## a-InGaZnO4 (cooling rate 3 K/ps), In atom (neighbours O at 2.12, 2.14, 2.15, 2.16, 2.25 and 2.29 Å; nearest metal Ga at 3.17 Å; 4.9 Å from the defect) at an O vacancy holding one H (charge 0; as H on metal; the missing O was bonded to 2 In and 1 Zn; nearest metals In at 1.9 Å, In at 2.1 Å, Zn at 2.1 Å, Ga at 3.3 Å and Zn at 3.4 Å)
HSE06 on r2SCAN geometries results
remark: not checked against measurements; a learned potential made the glass; it may ionize in a larger cell; this method's Ga and In couplings were 30 to 70% too small in two measured radicals; the isotropic part lacks core polarization; this form is never the stable one in HSE06
¹¹⁵In Fermi contact hyperfine coupling: 231 MHz
¹¹⁵In hyperfine coupling tensor principal component (smallest in magnitude): 226 MHz
¹¹⁵In A-tensor principal value (middle by absolute value): 226 MHz
largest-magnitude eigenvalue of the In-115 hyperfine matrix: 242 MHz

## amorphous In-Ga oxide (In:Ga = 1:2), In atom (neighbours O at 2.09, 2.10, 2.14, 2.26 and 2.35 Å; nearest metal Ga at 3.08 Å; 2.47 Å from the defect) at an O vacancy holding one H (charge 0; as H on metal; the missing O was bonded to 1 In and 2 Ga; nearest metals Ga at 1.8 Å, Ga at 1.9 Å, In at 2.5 Å, In at 3.3 Å and Ga at 3.4 Å)
r2SCAN results
remark: not checked against measurements; a learned potential made the glass; this method's Ga and In couplings were 30 to 70% too small in two measured radicals; the isotropic part lacks core polarization; this form is never the stable one in HSE06
¹¹⁵In Fermi contact hyperfine coupling: 632 MHz
¹¹⁵In hyperfine coupling tensor principal component (smallest in magnitude): 595 MHz
¹¹⁵In A-tensor principal value (middle by absolute value): 598 MHz
largest-magnitude eigenvalue of the In-115 hyperfine matrix: 705 MHz

## amorphous In-Ga-Zn-O (In:Ga:Zn = 1:3:6), In atom (neighbours O at 2.02, 2.11, 2.19 and 2.22 Å; H at 1.86 Å; nearest metal Zn at 2.85 Å; 1.86 Å from the defect) at an O vacancy holding one H (charge 0; as H on metal; the missing O was bonded to 1 In, 1 Ga and 1 Zn; nearest metals Ga at 2.1 Å, Zn at 2.2 Å, In at 2.2 Å, Zn at 3.3 Å and Zn at 3.5 Å)
HSE06 on r2SCAN geometries results
remark: not checked against measurements; a learned potential made the glass; it may ionize in a larger cell; this method's Ga and In couplings were 30 to 70% too small in two measured radicals; the isotropic part lacks core polarization; this form is never the stable one in HSE06
¹¹⁵In Fermi contact hyperfine coupling: 189 MHz
¹¹⁵In hyperfine coupling tensor principal component (smallest in magnitude): 181 MHz
¹¹⁵In A-tensor principal value (middle by absolute value): 182 MHz
largest-magnitude eigenvalue of the In-115 hyperfine matrix: 206 MHz